Calculations on an O atom (bonded to 1 In, 1 Ga and 1 Zn; to 1 In, 2 Ga and 1 Zn without the defect; 3.40 Å from the defect) at an O vacancy holding two H (charge +2; as one H on metal and a hydroxyl; the missing O was bonded to 2 Ga and 1 Zn; nearest metals Ga at 1.9 Å, Ga at 2.2 Å, Zn at 2.6 Å, Ga at 3.0 Å and Ga at 3.6 Å) in amorphous indium gallium zinc oxide with an atomic ratio of In:Ga:Zn = 1:4:1 with LAK on r2SCAN geometries (remark: such values missed their lab check; a learned potential made the glass) yield a ¹⁷O C_Q of 3.93 MHz.